Task: estimate the B3LYP-D4/C-PCM result for the first intermediate in the aqueous cleavage of the Ge-N bond of GeF3-NH2 (a cluster model of the oxidised surface of a nitride of Ge) by H2O2 (keeping its O-O bond) (3 further explicit waters, etchant at 1 mol/L, associative path; at this point: adduct).
Answer: length of the Ge–N bond to the leaving group 1.817 Å, new-bond length d(Ge–O) 2.057 Å and angle between the newly bound group and the leaving group at the reaction center 91 °